Calculations on the initial uptake of Mo(C6H6)2 with no inhibitor on (100) face of Cu₂O with 5.6 bridging OH groups per square nanometer, as a model of natively oxidized copper, against amorphous SiO₂ with 4.1 OH groups per square nanometer (p_precursor = 10 Pa) with transition-state theory on HSE06-D3(BJ)//r2SCAN+rVV10 (no better than guessing on published processes) (remark: r2SCAN+rVV10 missed its lab check on sticking probabilities; first steps on ideal surfaces, not a film's selectivity; one patch of a glass that a learned potential made; the limits are for a further step that takes 1 s or no time; the slab has a lower form; this approach missed its lab check on selectivity; uptake on SiO2 may be too low; uptake on oxidised Cu may be too low) yield a lower limit of log10 of the uptake rate on oxidized Cu over that on SiO₂ at 150 °C of -7.0, a lower limit of log10 of the uptake rate on oxidized Cu over that on SiO₂ at 250 °C of -5.4, a lower limit of log10 of the uptake rate on oxidized Cu over that on SiO₂ at 350 °C of -4.3, an upper estimate of the log10 relative uptake rate, surface-oxidized Cu versus SiO₂, at 150 °C of -4.4, an upper estimate of the log10 relative uptake rate, surface-oxidized Cu versus SiO₂, at 250 °C of -0.7 and an upper estimate of the log10 relative uptake rate, surface-oxidized Cu versus SiO₂, at 350 °C of 1.8.